Simulation summary

Task: estimate the HSE result for monoclinic YSc2Al3N6 in C2, No. 5.
Answer: theoretical band gap 2.03 eV

Task: estimate the HSE06@PBE result for orthorhombic RuOS in Pmn21, No. 31 (+1.6% (001) biaxial strain).
Answer: theoretical band gap 2.85 eV

Task: estimate the HSE06@PBE result for monoclinic In5Ga3Se5S3 in Pm, No. 6 (+1% (001) biaxial strain).
Answer: theoretical band gap 1.17 eV

Task: estimate the HSE06@PBE result for hexagonal ZnTe (zinc telluride) in P63mc, No. 186 (uniaxial [11-20] strain of +1.5%, laterally clamped).
Answer: theoretical band gap 2.15 eV
Experimentally, unstrained ZnTe (F-43m) has a band gap of 2.26 eV (298 K).

Q: What does GGA-PBEsol give for monoclinic Na2Ag3Cl5 in C2/m, No. 12?
A: The theoretical band gap is 1.59 eV.

Q: What does GGA-PBEsol give for CrSeTe in P3m1 (+2.25% shear strain between [0001] and [11-20])?
A: The theoretical band gap is 0.00 eV.

Task: estimate the GFN1-xTB (tight binding) result for orthorhombic ordered Ge0.25Si0.75 in Pmn21, No. 31 (+3% (010) biaxial strain).
Answer: theoretical band gap 0.27 eV

Q: What does HSE06@PBE give for hexagonal K6ZnTe4 in P63mc, No. 186 (lattice fixed to that of K6CdTe4)?
A: The theoretical band gap is 2.21 eV.

Task: estimate the rev-vdW-DF2 result for rhombohedral CoNiSi4 in R-3m, No. 166 (uniaxial [0001] strain of +3%, laterally clamped).
Answer: theoretical band gap 0.00 eV

Task: estimate the LDA result for orthorhombic HfZr2TiO8 in C222, No. 21 (-1% (001) biaxial strain).
Answer: theoretical band gap 2.95 eV

Q: What does PBEsol+D3(BJ) give for trigonal Se (elemental selenium) in P3121, No. 152 (+3% (0001) biaxial strain)?
A: The theoretical band gap is 0.42 eV.
As measured, unstrained Se (hexagonal (grey, metallic), P3121) has a band gap of 1.79 eV (300 K).

Q: What does GGA-PBEsol give for monoclinic GeSi2O6 in C2, No. 5 (-1% (001) biaxial strain)?
A: The theoretical band gap is 4.71 eV.